First-principles data

When B2 N1 P1 in P3m1 (-1.5% biaxial strain in the (0001) plane) is calculated with PBE, the strain energy Es is 7.357 meV per atom and the mean in-plane stress σ∥ (positive = tensile) is -8.481 GPa.
When Br1 K1 O3 in R3m (+3.6% biaxial strain in the (0001) plane, other dimensions held) is calculated with r2SCAN, the strain energy Es is 6.683 meV per atom and the mean in-plane stress σ∥ (positive = tensile) is 1.898 GPa.
We ran PW91 on δ-Al3Ni2 in P-3m1 (+2% uniaxial strain along [0001]) (remark: doubtful) and found that its strain energy Es is 4.482 meV per atom.
When O3-NaRhO2 in R-3m (-4.5% biaxial strain in the (0001) plane) is calculated with PBEsol, the strain energy Es is 43.37 meV per atom and the mean in-plane stress σ∥ (positive = tensile) is -14.34 GPa.
When Au2 S1 in Pn-3m (+1% biaxial strain in the (001) plane) is calculated with PBEsol+D3, the strain energy Es is 0.093 meV per atom and the mean in-plane stress σ∥ (positive = tensile) is 0.060 GPa.
We ran r2SCAN on Ge1 Hf2 in I4/mcm (+2.4% biaxial strain in the (001) plane) and found that its strain energy Es is 20.32 meV per atom and its mean in-plane stress σ∥ (positive = tensile) is 6.901 GPa.
When antifluorite Mg2Sn in Fm-3m (-1.5% biaxial strain in the (001) plane) is calculated with r2SCAN, the strain energy Es is 3.691 meV per atom and the mean in-plane stress σ∥ (positive = tensile) is -1.556 GPa.
When SiGe in P-6m2 (-1.2% biaxial strain in the (10-10) plane) is calculated with BLYP, the strain energy Es is 3.300 meV per atom and the mean in-plane stress σ∥ (positive = tensile) is -1.982 GPa.
When fluorite-type PtAl2 (+1.5% biaxial strain in the (110) plane) is calculated with MEAM (force field), the strain energy Es is 5.027 meV per atom and the mean in-plane stress σ∥ (positive = tensile) is 2.794 GPa.
We ran revPBE+D3(BJ) on w-BN in P63mc (+2% biaxial strain in the (10-10) plane) and found that its strain energy Es is 14.56 meV per atom and its mean in-plane stress σ∥ (positive = tensile) is 19.27 GPa.
When α-Sn in Fd-3m (+1.2% biaxial strain in the (111) plane) is calculated with SevenNet-l3i5 (machine-learned potential), the strain energy Es is 0.916 meV per atom and the mean in-plane stress σ∥ (positive = tensile) is 0.338 GPa.
We ran PBEsol on tetragonal PtS (+1% uniaxial strain along [001], other dimensions held) and found that its strain energy Es is 1.568 meV per atom and its tension-positive uniaxial stress is 3.232 GPa.
When Ni1 P4 Si3 in I-42m (-4.5% biaxial strain in the (001) plane) is calculated with LDA, the strain energy Es is 42.98 meV per atom and the mean in-plane stress σ∥ (positive = tensile) is -9.352 GPa.
When half-Heusler ScNiSb (-0.5% biaxial strain in the (111) plane) is calculated with PBEsol, the strain energy Es is 0.730 meV per atom and the mean in-plane stress σ∥ (positive = tensile) is -1.181 GPa.
We ran GFN1-xTB (tight binding) on B3 AlAs (-2.4% uniaxial strain along [110]) and found that its strain energy Es is 3.253 meV per atom and its tension-positive uniaxial stress is -2.035 GPa.
We ran SevenNet-0 (machine-learned potential) on B2 YZn in Pm-3m (+2% biaxial strain in the (001) plane) and found that its strain energy Es is 4.788 meV per atom and its mean in-plane stress σ∥ (positive = tensile) is 1.654 GPa.